## Fe<sub>4</sub>GaAl<sub>5</sub> (Pmmm)
DFT (r2SCAN) results
elastic shear modulus: 75 GPa
Young's modulus (Y): 184 GPa

## Pt<sub>2</sub>In<sub>3</sub> (P-3m1)
DFT (r2SCAN) results
elastic shear modulus: 35 GPa
Young's modulus (Y): 96 GPa

## Sc<sub>5</sub>Ti<sub>4</sub>N<sub>7</sub> (C2/m)
DFT (r2SCAN) results
elastic shear modulus: 141 GPa
Young's modulus (Y): 340 GPa

## PtZnAl<sub>4</sub>As<sub>4</sub> (I-4)
DFT (r2SCAN) results
elastic shear modulus: 33 GPa
Young's modulus (Y): 86 GPa

## Al<sub>8</sub>Mo<sub>11</sub>ReN<sub>24</sub> (Pmm2)
DFT (r2SCAN) results
elastic shear modulus: 201 GPa
Young's modulus (Y): 488 GPa

## Pt<sub>3</sub>Ge<sub>2</sub> (Pnma)
DFT (LDA) results
elastic shear modulus: 59 GPa
Young's modulus (Y): 163 GPa

## CuTh<sub>2</sub>N<sub>3</sub> (Immm)
DFT (r2SCAN) results
elastic shear modulus: 77 GPa
Young's modulus (Y): 201 GPa

## Rb6MnW2O12 (C2/m)
r2SCAN+U results
elastic shear modulus: 10 GPa
Young's modulus (Y): 27 GPa

## LiIn<sub>5</sub>Se<sub>4</sub>S<sub>4</sub> (P-42m)
r2SCAN+rVV10 results
elastic shear modulus: 17 GPa
Young's modulus (Y): 44 GPa

## NaCu<sub>5</sub> (P6/mmm)
DFT (r2SCAN) results
elastic shear modulus: 46 GPa
Young's modulus (Y): 120 GPa

## Pt<sub>2</sub>InSe<sub>3</sub> (P-3m1)
DFT (r2SCAN) results
elastic shear modulus: 28 GPa
Young's modulus (Y): 71 GPa

## Fe<sub>3</sub>Co<sub>4</sub>Ga (Im-3m)
DFT (r2SCAN) results
elastic shear modulus: 114 GPa
Young's modulus (Y): 288 GPa

## Y<sub>3</sub>NbO<sub>7</sub> (P1)
DFT (r2SCAN) results
elastic shear modulus: 73 GPa
Young's modulus (Y): 190 GPa
lab value: Y3NbO7 (Fm-3m): Young's modulus 236 GPa

## LiZr<sub>2</sub>Ta<sub>2</sub>C<sub>3</sub>O<sub>2</sub> (P3m1)
DFT (r2SCAN) results
elastic shear modulus: 82 GPa
Young's modulus (Y): 216 GPa

## CaGa<sub>2</sub>O<sub>4</sub> (Fd-3m)
DFT (r2SCAN) results
elastic shear modulus: 42 GPa
Young's modulus (Y): 116 GPa

## IrAu<sub>15</sub>Al<sub>32</sub> (Im-3m)
DFT (r2SCAN) results
elastic shear modulus: 48 GPa
Young's modulus (Y): 128 GPa

## scheelite-type KReO<sub>4</sub>
DFT (r2SCAN) results
elastic shear modulus: 14 GPa
Young's modulus (Y): 35 GPa

## Ba<sub>2</sub>CuTa<sub>3</sub>O<sub>10</sub> (P4/mmm)
DFT (r2SCAN) results
elastic shear modulus: 30 GPa
Young's modulus (Y): 84 GPa

## Ba<sub>2</sub>PdGeSi<sub>2</sub> (Pmm2)
r2SCAN+rVV10 results
elastic shear modulus: 36 GPa
Young's modulus (Y): 91 GPa

## Zr<sub>2</sub>B<sub>2</sub>Cl (P6<sub>3</sub>/mmc)
DFT (r2SCAN) results
elastic shear modulus: 61 GPa
Young's modulus (Y): 158 GPa

## Ba<sub>2</sub>Ta<sub>4</sub>Nb<sub>3</sub>O<sub>8</sub>S<sub>2</sub> (I4/mmm)
DFT (r2SCAN) results
elastic shear modulus: 84 GPa
Young's modulus (Y): 209 GPa

## Ta6Ni8Be15 (Fm-3m)
DFT (r2SCAN) results
elastic shear modulus: 143 GPa
Young's modulus (Y): 346 GPa

## PdHf8As4Te8 (R-3m)
DFT (r2SCAN) results
elastic shear modulus: 31 GPa
Young's modulus (Y): 79 GPa

## YGaO<sub>3</sub> (Pnma)
r2SCAN+rVV10 results
elastic shear modulus: 79 GPa
Young's modulus (Y): 207 GPa